First-principles data

Crystal & Space group & Case & Functional & Remark & Result \\
\hline
loss of one H atom from adsorbed IrH(PF3)4 to the Ir(111) surface, leaving Ir(PF3)4* and H*, at a PF3 precoverage of 1.9 per nm² & - & 1.61 nm² cell & r2SCAN+rVV10//rev-vdW-DF2 & the same calculation in rev-vdW-DF2 missed its lab check on clean surfaces' barriers; any barrier to entering the layer is left out; no saddle, as the path falls straight to the products; further bonds break past the saddle; the top lies below the separated reactants or products & energy of the proposed path's top relative to the gas-phase reactant -1.22 eV \\
alpha-AlF3 (01-12), 6-fold coordinated site & - & reaction Al* + 3 F* + Hacnac(g) → Al vacancy + AlF2(acnac)(g) + HF(g) (acnac = 4-iminopent-2-en-2-olate) at a top Al atom (originally bonded to 6 F), 1.92 nm² cell & RPBE//r2SCAN+rVV10 & r2SCAN+rVV10 missed its lab check on which materials etch & overall reaction energy per atom removed 2.53 eV \\
Ti2CN & I41/amd & oxygen trapped by the carbon vacancy, O next to 6 Ti, one N atom moved from its own site to a site of C & DFT-r2SCAN & rough, from a coarse k-mesh & relaxation volume -0.3 Å³ \\
w-aluminum nitride & - & Mn_Al defect, net spin 2 μB at charge +2 and 3 μB at charge +1 & DD-r2SCAN & - & mass-weighted displacement ΔQ between the charge states (+2/+1) 1.11 amu^½ Å; largest displacement of an atom between the charge states (+2/+1) 0.15 Å \\
a free-standing (101) film of 6 cation layers cut from tetragonal (P42/nmc) Hf0.5Zr0.5O2 & - & indexed on a 3.6 × 3.6 × 5.2 Å cell, Hf and Zr in alternate planes, with 2 H2O taken up on each face, doped with 1 Ge for Hf per 45 Å² cell, dopants in the second cation layer at the face with the higher vacuum level before doping & LDA on r2SCAN+rVV10 geometries & not checked against measurements; sensitive to the arrangement of H & change on doping in the vacuum-level step (face with the higher vacuum level before doping minus face with the lower vacuum level before doping) -0.04 eV \\
bare monoclinic HfO2(-111) & - & C atom (bonded to 3 H and N, and to Hf of the surface) of intact adsorbed ZrCp(NMe2)3, coverage 0.76 per nm² & r2SCAN on r2SCAN+rVV10 geometries & - & Bader charge of C (ground state) 0.29 e; Bader charge of C (with the core hole, counting its charge) -0.79 e; adsorbate's gain of Bader electrons with the core hole (which overstates the charge transfer) 0.16 \\
α-cristobalite SiO2(101) with 4.9 single silanols per nm² & - & reaction O-Ga(NMe2)2* + H → O-Ga(NMe2)(NMeCH2)* + H2 (hydrogen abstraction by a radical; following O-H* + Ga(NMe2)3 → O-Ga(NMe2)2* + HNMe2; the grafted Ga is bonded to one O and one OH of the surface), 1.63 nm² cell & r2SCAN+rVV10 & - & zero-point correction to the activation barrier (from the adsorbed state) -0.07 eV; zero-point correction to the transition-state energy (relative to the separated reactants) -0.06 eV; zero-point correction to the adsorption energy before reaction 0.01 eV; zero-point correction to the reaction energy (from the separated reactants to the separated products) -0.08 eV \\
single adatom of In on a one-layer-thick MoTe2 sheet & - & - & transition-state theory on rev-vdW-DF2 with r2SCAN+rVV10's prefactor & the same calculation in r2SCAN+rVV10 missed its lab check on barriers; the program warned about an electronic state; only a scale, as the barrier is under 3 kT & rate per path of hopping in the easiest direction (100 °C) 1.1e+11 s⁻¹; rate per path of hopping in the easiest direction (250 °C) 2.4e+11 s⁻¹; rate per path of hopping in the easiest direction (400 °C) 3.6e+11 s⁻¹ \\
amorphous InGaZnO4 with an amorphous SiO2 overlayer (model #2) & - & O atom (bonded to 2 Ga at 1.90 to 1.94 Å, 1 In at 2.17 Å and 1 Zn at 2.28 Å; 2.9 Å from the defect's centre; 1.7 Å into the amorphous InGaZnO4 from the interface) at an O vacancy with added N (charge -1; 2.2 Å into the amorphous InGaZnO4 from the interface) in a stack & r2SCAN ΔSCF on HSE06 geometries & atoms' shifts narrowly missed their lab check; one small model of the interface; includes a wider rearrangement of the stack & core-level O 1s binding-energy shift (relative to the same atom without the defect) -0.66 eV \\
reaction Rh(CH2CHCH2)* → Rh* + CH2CHCH2* on Si-terminated MnP-type RhSi(011) (axes b < a < c) precovered with 15.2 Si per nm² & - & 1.58 nm² cell & optB88-vdW//rev-vdW-DF2 & the same calculation in rev-vdW-DF2 missed its lab check on clean surfaces' barriers; the saddle has no imaginary mode on a rigid slab; the surface itself rearranges; the clean surface's value is doubtful & energy of the transition state less that on the clean surface, both relative to the gas -1.16 eV \\
wz-GaN with a cation-site In concentration of 16.7% & - & (0001) film at -2% biaxial strain, one quasi-random Ga40In8N48 cell, uniform polarization reversal through the layered hexagonal structure & HSE06 on r2SCAN+rVV10 geometries & not checked against measurements & switching barrier 632.4 meV per formula unit \\
bare Ag(111) & - & adsorbed product of the step AlMe3 → AlMe2* + Me*, coverage 0.87 per nm² & r2SCAN on r2SCAN+rVV10 geometries & the product may have lower forms & work function with the adsorbate 4.38 eV \\
TiSi & Pnma & He migration by the interstitial mechanism & RPBE on rescaled r2SCAN geometries & not checked against measurements & migration barrier for diffusion in three dimensions (without zero-point energy) 0.87 eV; migration barrier for diffusion in three dimensions (with zero-point energy from r2SCAN) 0.90 eV \\
monoclinic zirconium oxide & - & (Cl_O–Nb_Zr) defect complex, charge -1, spin 1/2, on the O site with 3 Zr at a mean 2.09 Å, about C1 symmetry, nucleus: Zr with 7 O at 2.11 to 2.31 Å, 3.02 Å from the atom with the most spin & DD-PBE0 on HSE06 geometries & - & net spin on the atom (in its Voronoi cell) -0.043 electrons \\
Ga-Zn-O in the amorphous phase (Ga:Zn at. ratio 1:1) & - & O atom (bonded to 3 Zn; 3.81 Å from the defect) at an O vacancy holding two H (charge +2; as one H on metal and a hydroxyl; the missing O was bonded to 2 Ga and 1 Zn; nearest metals Ga at 1.8 Å, Zn at 2.2 Å, Ga at 2.9 Å, Zn at 3.1 Å and Ga at 3.2 Å) & LAK on r2SCAN geometries & such values missed their lab check; a learned potential made the glass & quadrupole coupling C_Q of ¹⁷O 3.02 MHz \\
c-silicon & - & (In_Si–Cr_i) defect complex, charge +1, spin 2, about Cs symmetry, nucleus: Cr with 9 Si at 2.52 to 2.85 Å and 1 In at 2.61 Å, part of the defect and with the most spin & DFT-HSE06 & transition-metal guests' couplings missed their lab check; the orbital term is left out, and may be large & principal ⁵³Cr hyperfine value (smallest in size) 12.2 MHz; principal ⁵³Cr hyperfine value (middle in size) 20.0 MHz; principal ⁵³Cr hyperfine value (largest in size) 20.7 MHz; core-polarization part of the isotropic ⁵³Cr hyperfine coupling 50.6 MHz \\